Task: estimate the RPBE//rev-vdW-DF2 result for the reaction CH2OH* → CHOH* + H* on Si-terminated hexagonal MoSi2(10-11) (remark: the surface itself rearranges).
Answer: ETS − EIS, with the adsorbed reactant as initial state 0.92 eV

Q: What does optB88-vdW//rev-vdW-DF2 give for the reaction O3* → O2* + O* on Rh(111) precovered with 9.9 O per nm² (1.01 nm² cell) (remark: the same calculation in rev-vdW-DF2 missed its lab check on clean surfaces' barriers; the layer rearranges into a higher form than its reference, and a lower one may exist; it may split as it lands; the saddle has no imaginary mode on a rigid slab; the search may have missed a lower arrangement of the layer)?
A: The ETS − EIS, with the adsorbed reactant as initial state is 0.16 eV.

Task: estimate the r2SCAN+rVV10//rev-vdW-DF2 result for HF* → F* + H* on F-precovered Ir(211) (14.6 F atoms/nm²) (1.09 nm² cell) (remark: the same calculation in rev-vdW-DF2 missed its lab check on clean surfaces' barriers; an adsorbed state may be short-lived; the layer has a lower arrangement that the search missed; the layer rearranges into a higher form than its reference, and a lower one may exist; only an estimate, as no saddle converged).
Answer: ETS − EIS, with the adsorbed reactant as initial state 1.29 eV

Q: What does optB88-vdW//rev-vdW-DF2 give for the reaction Ni(iPr-amd)2* → Ni(CH3CH(CH2)NC(CH3)NCH(CH3)CH3)(iPr-amd)* + H* on Al/Ni-terminated NiAl(110) (iPr-amd: N,N'-diisopropylacetamidinate) (remark: the same calculation in rev-vdW-DF2 missed its lab check)?
A: The ETS − EIS, with the adsorbed reactant as initial state is 1.09 eV and the apparent activation energy relative to the gas-phase reactant is -1.27 eV.

Task: estimate the r2SCAN+rVV10//rev-vdW-DF2 result for the transfer of one fluorine atom from adsorbed Al(N(CH3)2)F2 to the Al/Rh-terminated RhAl(110) surface leaving adsorbed Al(N(CH3)2)F (remark: the same calculation in rev-vdW-DF2 missed its lab check).
Answer: ETS − EIS, with the adsorbed reactant as initial state 0.85 eV and apparent activation energy relative to the gas-phase reactant -1.85 eV

Task: estimate the r2SCAN+rVV10//rev-vdW-DF2 result for the reaction Al(C2H5)2(Cp)* → Al(C2H5)2* + (Cp)* on Al-terminated Al3Ti(110) (remark: the same calculation in rev-vdW-DF2 missed its lab check; the barrier may be far too high, as the path may not begin at the reactant's lowest pose; DFT didn't follow the whole path).
Answer: ETS − EIS, with the adsorbed reactant as initial state 0.67 eV and apparent activation energy relative to the gas-phase reactant -0.45 eV

Q: What does r2SCAN+rVV10//rev-vdW-DF2 give for *AlBrCl3 → *AlCl3 + *Br on the Al/Sc-terminated Al3Sc(111) facet (remark: the same calculation in rev-vdW-DF2 missed its lab check)?
A: The ETS − EIS, with the adsorbed reactant as initial state is 0.21 eV.

Q: What does r2SCAN+rVV10//rev-vdW-DF2 give for cyclo[CH(CH2CH3)CH2CH2CH2CH2]* → cyclo[C(CH2CH3)CH2CH2CH2CH2]* + H* on Ni-terminated δ-Ni2Si(100) (axes b < a < c) (remark: the same calculation in rev-vdW-DF2 missed its lab check)?
A: The ETS − EIS, with the adsorbed reactant as initial state is 0.86 eV and the apparent activation energy relative to the gas-phase reactant is -0.19 eV.